interstitial F at the coincidence interface of tetragonal MoSi2(110) with bcc Ta(110), most stable site, one solute atom per 1.06 nm², matched at 3:7 surface cells, rotated by 24.7°, Ta strained by 1.4% and -3.1% by r2SCAN meta-GGA (remark: an idealized interface, with no sites tried inside the Ta) -> smallest F-Ta spacing around the F solute 2.07 angstrom, Bader charge on the F solute atom -0.86 e, Voronoi cell volume of the F solute 11.8 Å^3